Computed values

Q: What does LAK on r2SCAN geometries give for α-Ga2O3 (R-3c) doped with H on 1.04% of the O sites (6.5×10²⁰ cm⁻³) (periodic array of neutral dopants, at the undoped r2SCAN lattice, no spin-orbit coupling) (remark: not checked against measurements)?
A: The band velocity relative to the undoped band's (corrected for the array's band folding, at the Fermi surface) is 0.90, the spectral weight kept by the unfolded band (at the Fermi surface) is 90 %, the share of the band on H (at the Fermi surface) is 0.4 % and the share of the band on the replaced atom before doping (at the Fermi surface) is 0.5 %.

Q: What does TASK on r2SCAN geometries give for ZnSe (F-43m) with Br on 3.12% of the Se sites (6.9×10²⁰ cm⁻³) (periodic array of neutral dopants, at the undoped r2SCAN lattice, no spin-orbit coupling) (remark: not checked against measurements)?
A: The band velocity relative to the undoped band's (corrected for the array's band folding, at the Fermi surface) is 0.99, the spectral weight kept by the unfolded band (at the Fermi surface) is 97 %, the share of the band on Br (at the Fermi surface) is 1.8 % and the share of the band on the replaced atom before doping (at the Fermi surface) is 1.7 %.

Task: estimate the TASK on r2SCAN geometries result for Sb-site-doped AlSb (F-43m) with 2.7×10²⁰ Ge atoms per cm³ (1.56% of that sublattice) (periodic array of neutral dopants, at the undoped r2SCAN+rVV10 lattice, no spin-orbit coupling) (remark: not checked against measurements).
Answer: band velocity relative to the undoped band's (corrected for the array's band folding, at the Fermi surface) 0.98, spectral weight kept by the unfolded band (at the Fermi surface) 96 %, share of the band on Ge (at the Fermi surface) 2.9 % and share of the band on the replaced atom before doping (at the Fermi surface) 1.4 %

Q: What does DFT (r2SCAN) give for P63mc 4H-SiC with 6.25% Mg occupancy of the C sublattice (3.0×10²¹ cm⁻³) (periodic array of neutral dopants, site beside 4 Si (quasi-cubic), at the undoped r2SCAN lattice, site symmetry 1, no spin-orbit coupling) (remark: not checked against measurements; the structure may be peculiar to so small a cell; another form is close in energy, and other methods may prefer it)?
A: The band velocity relative to the undoped band's (corrected for the array's band folding, valence band, at the level that one hole per dopant would reach) is 0.76, the spectral weight kept by the unfolded band (valence band, at the level that one hole per dopant would reach) is 61 %, the share of the band on Mg (valence band, at the level that one hole per dopant would reach) is 0.1 % and the share of the band on the replaced atom before doping (valence band, at the level that one hole per dopant would reach) is 4.4 %.

Task: estimate the TASK on r2SCAN geometries result for P6_3mc InN with a substitutional Sn_In concentration of 4.5×10²⁰ cm⁻³ (1.39% of In sites) (periodic array of neutral dopants, at the undoped r2SCAN lattice, no spin-orbit coupling) (remark: not checked against measurements).
Answer: band velocity relative to the undoped band's (corrected for the array's band folding, at the Fermi surface) 1, spectral weight kept by the unfolded band (at the Fermi surface) 99 %, share of the band on Sn (at the Fermi surface) 0.9 % and share of the band on the replaced atom before doping (at the Fermi surface) 0.5 %

Q: What does DFT (r2SCAN) give for anatase TiO2 (I41/amd) doped with Hf on 1.56% of the Ti sites (4.6×10²⁰ cm⁻³) (periodic array of neutral dopants, at the undoped r2SCAN lattice, no spin-orbit coupling) (remark: not checked against measurements)?
A: The band velocity relative to the undoped band's (corrected for the array's band folding, conduction band, at the level that one electron per dopant would reach) is 1, the spectral weight kept by the unfolded band (conduction band, at the level that one electron per dopant would reach) is 98 %, the share of the band on Hf (conduction band, at the level that one electron per dopant would reach) is 0.1 % and the share of the band on the replaced atom before doping (conduction band, at the level that one electron per dopant would reach) is 1.5 %.

Task: estimate the TASK on r2SCAN geometries result for Al-site-doped AlP (F-43m) with 7.6×10²⁰ C atoms per cm³ (3.12% of that sublattice) (periodic array of neutral dopants, at the undoped r2SCAN lattice, no spin-orbit coupling) (remark: not checked against measurements).
Answer: band velocity relative to the undoped band's (corrected for the array's band folding, conduction band, at the level that one electron per dopant would reach) 0.80, spectral weight kept by the unfolded band (conduction band, at the level that one electron per dopant would reach) 66 %, share of the band on C (conduction band, at the level that one electron per dopant would reach) 10 % and share of the band on the replaced atom before doping (conduction band, at the level that one electron per dopant would reach) 1.5 %

Task: estimate the LAK on r2SCAN geometries result for α-Ga2O3 (R-3c) doped with Cl on 1.04% of the O sites (6.5×10²⁰ cm⁻³) (periodic array of neutral dopants, at the undoped r2SCAN lattice, no spin-orbit coupling) (remark: not checked against measurements).
Answer: band velocity relative to the undoped band's (corrected for the array's band folding, at the Fermi surface) 1, spectral weight kept by the unfolded band (at the Fermi surface) 99 %, share of the band on Cl (at the Fermi surface) 0.5 % and share of the band on the replaced atom before doping (at the Fermi surface) 0.5 %

Q: What does TASK on r2SCAN geometries give for In2O3 (cubic, Ia-3) with a substitutional Se content of 4.8×10²⁰/cm³ (1.04% of O lattice sites) (periodic array of neutral dopants, at the undoped r2SCAN lattice, no spin-orbit coupling) (remark: not checked against measurements)?
A: The band velocity relative to the undoped band's (corrected for the array's band folding, conduction band, at the level that one electron per dopant would reach) is 1, the spectral weight kept by the unfolded band (conduction band, at the level that one electron per dopant would reach) is 98 %, the share of the band on Se (conduction band, at the level that one electron per dopant would reach) is 0.7 % and the share of the band on the replaced atom before doping (conduction band, at the level that one electron per dopant would reach) is 0.4 %.

Task: estimate the DFT (r2SCAN) result for Sb-site-doped InSb (F-43m) with 9.0×10²⁰ Te atoms per cm³ (6.25% of that sublattice) (periodic array of neutral dopants, at the undoped r2SCAN+rVV10 lattice, no spin-orbit coupling) (remark: not checked against measurements).
Answer: band velocity relative to the undoped band's (corrected for the array's band folding, at the Fermi surface) 0.98, spectral weight kept by the unfolded band (at the Fermi surface) 95 %, share of the band on Te (at the Fermi surface) 3.9 % and share of the band on the replaced atom before doping (at the Fermi surface) 2.9 %

Q: What does HSE06 on r2SCAN geometries give for tetragonal SnO2 (P42/mnm) with 3.12% of the O atoms replaced by Se (1.7×10²¹ cm⁻³) (periodic array of neutral dopants, at the undoped r2SCAN lattice, site symmetry m, no spin-orbit coupling) (remark: not checked against measurements; another form is close in energy, and other methods may prefer it)?
A: The band velocity relative to the undoped band's (corrected for the array's band folding, conduction band, at the level that one electron per dopant would reach) is 0.97, the spectral weight kept by the unfolded band (conduction band, at the level that one electron per dopant would reach) is 93 %, the share of the band on Se (conduction band, at the level that one electron per dopant would reach) is 2.5 % and the share of the band on the replaced atom before doping (conduction band, at the level that one electron per dopant would reach) is 1.5 %.

Q: What does TASK on r2SCAN geometries give for rutile-phase GeO2 (space group P42/mnm) with 4.17% of the Ge atoms replaced by Sn (1.5×10²¹ cm⁻³) (periodic array of neutral dopants, at the undoped r2SCAN lattice, no spin-orbit coupling) (remark: not checked against measurements)?
A: The band velocity relative to the undoped band's (corrected for the array's band folding, conduction band, at the level that one electron per dopant would reach) is 0.99, the spectral weight kept by the unfolded band (conduction band, at the level that one electron per dopant would reach) is 99 %, the share of the band on Sn (conduction band, at the level that one electron per dopant would reach) is 1.4 % and the share of the band on the replaced atom before doping (conduction band, at the level that one electron per dopant would reach) is 2.4 %.

Task: estimate the DFT (r2SCAN) result for MgZnO2 (Pmc21) with W on 3.12% of the Mg sites (6.6×10²⁰ cm⁻³) (ordered alloy, periodic array of neutral dopants, at the undoped r2SCAN lattice, site symmetry m, no spin-orbit coupling) (remark: not checked against measurements; another form is close in energy, and other methods may prefer it).
Answer: band velocity relative to the undoped band's (corrected for the array's band folding, at the Fermi surface) 0.92, spectral weight kept by the unfolded band (at the Fermi surface) 85 %, share of the band on W (at the Fermi surface) 7.4 % and share of the band on the replaced atom before doping (at the Fermi surface) 0.3 %

Task: estimate the HSE06 on r2SCAN geometries result for S-doped BP (F-43m, 6.25% of P sites substituted, 2.7×10²¹ cm⁻³) (periodic array of neutral dopants, at the undoped r2SCAN lattice, no spin-orbit coupling) (remark: not checked against measurements).
Answer: band velocity relative to the undoped band's (corrected for the array's band folding, at the Fermi surface) 0.99, spectral weight kept by the unfolded band (at the Fermi surface) 92 %, share of the band on S (at the Fermi surface) 7.0 % and share of the band on the replaced atom before doping (at the Fermi surface) 3.9 %

Q: What does TASK on r2SCAN geometries give for Cd-site-doped CdTe (F-43m) with 4.5×10²⁰ Al atoms per cm³ (3.12% of that sublattice) (periodic array of neutral dopants, at the undoped r2SCAN+rVV10 lattice, no spin-orbit coupling) (remark: not checked against measurements)?
A: The band velocity relative to the undoped band's (corrected for the array's band folding, at the Fermi surface) is 0.98, the spectral weight kept by the unfolded band (at the Fermi surface) is 95 %, the share of the band on Al (at the Fermi surface) is 2.7 % and the share of the band on the replaced atom before doping (at the Fermi surface) is 1.6 %.

Q: What does HSE06 on r2SCAN geometries give for Ca-doped GaAs (F-43m, 6.25% of Ga sites substituted, 1.4×10²¹ cm⁻³) (periodic array of neutral dopants, at the undoped r2SCAN lattice, no spin-orbit coupling) (remark: not checked against measurements; the mass is rough, as the band is strongly mixed)?
A: The band velocity relative to the undoped band's (corrected for the array's band folding, at the Fermi surface) is 0.67.